compound	case	method	remark	result
Al(C2H5)2(dmap) adsorbed on Al-terminated Ni2Al3(10-11)	dmap: 1-dimethylamino-2-propoxide	rev-vdW-DF2	-	ΔE_ZPE upon adsorption -0.01 eV; net Bader charge of the adsorbate -0.67 e; change in work function due to adsorption of one adsorbate per 1.93 nm² -0.54 eV; highest harmonic vibrational frequency of the adsorbate 3028 1/cm
SiF₂I₂/HfSi(210) (Si termination, lattice parameters b < c < a)	-	rev-vdW-DF2	an adsorbate has partly split	ΔE_ZPE upon adsorption -0.01 eV; net Bader charge of the adsorbate -1.03 e; change in work function due to adsorption of one adsorbate per 1.07 nm² 0.66 eV; highest harmonic vibrational frequency of the adsorbate 822 1/cm
AlH2Cp adsorbed on Al-terminated D023-ZrAl3(110)	-	rev-vdW-DF2	-	ΔE_ZPE upon adsorption 0.03 eV; net Bader charge of the adsorbate -1.23 e; change in work function due to adsorption of one adsorbate per 1.47 nm² -0.26 eV; highest harmonic vibrational frequency of the adsorbate 3127 1/cm
AlF adsorbed on Rh(100)	-	rev-vdW-DF2	-	ΔE_ZPE upon adsorption 0.05 eV; net Bader charge of the adsorbate 1.12 e; change in work function due to adsorption of one adsorbate per 1.16 nm² 0.50 eV; highest harmonic vibrational frequency of the adsorbate 814 1/cm
CH₂CHNCCH₂ adsorbed on the Co/Si-terminated CoSi₂(110) surface	-	rev-vdW-DF2	the surface itself rearranges	ΔE_ZPE upon adsorption 0.1 eV; net Bader charge of the adsorbate -2.37 e; change in work function due to adsorption of one adsorbate per 1.21 nm² -0.54 eV; highest harmonic vibrational frequency of the adsorbate 3033 1/cm
SiI₄ adsorbed on the Si/Ti-terminated Ti₅Si₃(0001) surface	-	rev-vdW-DF2	the program warned about an electronic state; some starts fell apart, so it may be short-lived	ΔE_ZPE upon adsorption 0 eV; net Bader charge of the adsorbate -0.62 e; change in work function due to adsorption of one adsorbate per 1.44 nm² 0.14 eV; highest harmonic vibrational frequency of the adsorbate 336 1/cm
adsorbed AlH₂(acac) on the mixed Al/Ru-terminated RuAl(110) surface	acac: acetylacetonate	rev-vdW-DF2	-	ΔE_ZPE upon adsorption 0.01 eV; net Bader charge of the adsorbate 0.56 e; change in work function due to adsorption of one adsorbate per 1.01 nm² -1.41 eV; highest harmonic vibrational frequency of the adsorbate 3120 1/cm